Computed values

Formula, Symmetry, System, Theory, Remark, κ_lat(200 K) [W/(m·K)], κ_lat(400 K) [W/(m·K)], κ_lat(600 K) [W/(m·K)]
rhombohedral ZnInGaO4, R3m, "vacant O lattice site, 1 × 10²⁰ cm⁻³ defects of charge +2 on oxygen sites surrounded by 3 Ga and 1 Zn, ordered structural model, phonon scattering by carriers ignored, mean over crystal directions", r2SCAN + T-matrix and Boltzmann transport, "this method missed its lab check on dopants that give free carriers; the defect's scattering is probably a little low; the change in the bonds probably reaches beyond the atoms calculated; the real, disordered material conducts heat much less well; a lower structure may have been missed; this charge state may not be the stable one", 31.2, 14.5, 9.64
cubic diamond (C), -, "hydrogen at a substitutional site, 1×10²⁰ cm⁻³ defects in the +1 charge state, H displaced from the lattice site on relaxation, without phonon–carrier scattering", HSE06 (partly with r2SCAN force constants) + T-matrix and Boltzmann transport, "the same calculation in r2SCAN missed its lab check on dopants that give free carriers; from a small supercell, whose images affect the defect strongly", 1450, 559, 451
alpha-Al2O3, R-3c, "Ge on Al's site, charge +1, no free-carrier scattering, 1e20 defects/cm³, averaged over directions", HSE06 (partly with r2SCAN force constants) + T-matrix and Boltzmann transport, the same calculation in r2SCAN missed its lab check on dopants that give free carriers; the defect's scattering is probably a little low, 57.4, 23.4, 15.3
4H-SiC, -, "antimony on the carbon site, 4H, on C(h), q = 0, 2S = 1, n_def = 1 × 10^20 cm^-3, directional average", HSE06 (partly with r2SCAN force constants) + T-matrix and Boltzmann transport, "the same calculation in r2SCAN missed its lab check; leaves out scattering by the defect's spin or reorientation; from a small supercell, whose images affect the defect strongly", 215, 118, 85.5
wurtzite AlN, P63mc, "Au on Al's site, charge -2, no free-carrier scattering, 1e20 defects/cm³, averaged over directions", HSE06 (partly with r2SCAN force constants) + T-matrix and Boltzmann transport, "the same calculation in r2SCAN missed its lab check on dopants that give free carriers; the defect's scattering is probably a little low; may not be converged in the phonon mesh; from a small supercell, whose images affect the defect strongly", 141, 97.9, 73.4
GaAs, -, "gold on the gallium site, q = -2, n_def = 1 × 10²⁰ cm⁻³, no scattering by free carriers", PBEsol (partly with r2SCAN force constants) + T-matrix and Boltzmann transport, "the same calculation in r2SCAN missed its lab check on dopants that give free carriers; the defect's scattering is probably a little low; from a small supercell, whose images affect the defect strongly", 25.9, 15.0, 10.5
Ge, -, "iron interstitial, charge state +1, 3 unpaired electrons, free-carrier scattering neglected, defect concentration 1 × 10²⁰ cm⁻³", r2SCAN + T-matrix and Boltzmann transport, "this method missed its lab check on dopants that give free carriers; leaves out scattering by the defect's spin or reorientation; rough, as its electronic state depends on the k-points; rough, as an atom is too loosely held to be harmonic", 45.0, 26.6, 19.0